We ran transition-state theory on HSE06-D3(BJ)//r2SCAN+rVV10 with a ωB97M-V cluster correction on the etch step (*Ge)3GeBr + HCl(g) → (*Ge)2GeBrCl + *GeH (HCl breaking the Ge-Ge back bond) on Ge(111), with one Br on each top Ge atom (1.25 nm² cell) (remark: r2SCAN+rVV10 missed its lab check on barriers) and found that its log10 r (r in s⁻¹ per free site) from the gas phase at 1 Torr, 25 °C is -54.8, its log10 r (r in s⁻¹ per free site) from the gas phase at 1 Torr, 250 °C is -30.2, its log10 r (r in s⁻¹ per free site) from the gas phase at 1 Torr, 600 °C is -17.0, its log10 of the rate coefficient in s⁻¹ for crossing the activation barrier from the adsorbed state, 25 °C is -48.8 and its log10 of the rate coefficient in s⁻¹ for crossing the activation barrier from the adsorbed state, 250 °C is -23.3.
When the ligand transfer F* + HfCl4 → Cl* + HfFCl3, which hands Cl to a top Si atom (originally bonded to 3 O and 1 F) on α-cristobalite SiO2(101) with an F coverage of 4.9 nm⁻² (surface unit cell of 1.63 nm²) is calculated with transition-state theory on rev-vdW-DF2//r2SCAN+rVV10 (remark: r2SCAN+rVV10 missed its lab check on barriers; a higher saddle may lie on the way), the log10 r (r in s⁻¹ per free site) from the gas phase at 1 Torr, 150 °C is -8.9, the log10 r (r in s⁻¹ per free site) from the gas phase at 1 Torr, 250 °C is -7.1, the log10 r (r in s⁻¹ per free site) from the gas phase at 1 Torr, 350 °C is -6.0, the log10 of the rate coefficient in s⁻¹ for crossing the activation barrier from the adsorbed state, 150 °C is -0.1, the log10 of the rate coefficient in s⁻¹ for crossing the activation barrier from the adsorbed state, 250 °C is 2.2 and the log10 of the rate coefficient in s⁻¹ for crossing the activation barrier from the adsorbed state, 350 °C is 3.7.
We ran transition-state theory on HSE06-D3(BJ)//r2SCAN+rVV10 with a CCSD(T) cluster correction on the etch step (*Si)2(*SiH)Si• + BCl3(g) → (*Si)2(*SiH)SiCl + BCl2(g) (the dangling bond taking Cl from BCl3) on Si(100)-(2×1), with one H on each dimer atom (1.18 nm² cell) (remark: this method missed its lab check on barriers; semilocal DFT tends to lower or remove radicals' barriers; the products lie above the transition state) and found that its log₁₀ of the barrier-crossing rate (s⁻¹ per free site) from the gas phase at 25 °C and 1 Torr is -11.1, its log₁₀ of the barrier-crossing rate (s⁻¹ per free site) from the gas phase at 250 °C and 1 Torr is -5.3, its log₁₀ of the barrier-crossing rate (s⁻¹ per free site) from the gas phase at 600 °C and 1 Torr is -2.0, its log₁₀[k(25 °C)/s⁻¹] for reaction from the adsorbed complex is -6.4, its log₁₀[k(250 °C)/s⁻¹] for reaction from the adsorbed complex is 2.1 and its log₁₀[k(600 °C)/s⁻¹] for reaction from the adsorbed complex is 6.6.
When the etch step (*N)SiCl3 + Cl2(g) → *NCl + SiCl4(g) (Cl2 breaking the last Si-N back bond; once the site has reacted with 2 HCl) on (0001) surface of β-Si3N4 terminated by Cl (6.0 nm⁻²) and NH (6.0 nm⁻²) (1.50 nm² supercell) is calculated with transition-state theory on rev-vdW-DF2//r2SCAN+rVV10 (remark: r2SCAN+rVV10 missed its lab check on barriers; a lower path may exist; includes the strain of a crowded layer), the log₁₀ of the barrier-crossing rate (s⁻¹ per free site) from the gas phase at 25 °C and 1 Torr is -24.6, the log₁₀ of the barrier-crossing rate (s⁻¹ per free site) from the gas phase at 250 °C and 1 Torr is -13.1, the log₁₀ of the barrier-crossing rate (s⁻¹ per free site) from the gas phase at 600 °C and 1 Torr is -6.8, the log₁₀[k(25 °C)/s⁻¹] for reaction from the adsorbed complex is -18.3 and the log₁₀[k(250 °C)/s⁻¹] for reaction from the adsorbed complex is -5.5.